Calculated properties

When neutral V_{Ni} in Al5CaNiPd in Imm2 (32-atom cell) is calculated with DFT (LDA), the density of states within about 0.4 eV of the Fermi level is 0.363 states/eV per atom. We ran DFT-r2SCAN on Cu_{Mn} in Ge2MnVZr2 in P-4m2 (1 in 4) (remark: doubtful) and found that its substitution energy is 0.9 eV. We ran mBEEF on O substituting for N in antiperovskite Cr3GaN in Pm-3m (1 in 8) and found that its density of states within about 0.4 eV of the Fermi level is 0.844 states/eV per atom. When the (010) facet of CuSc3 in Immm (4.8 Å film) is calculated with DFT-PBEsol, the density of states within about 0.2 eV of the Fermi level is 2.035 states/eV per atom.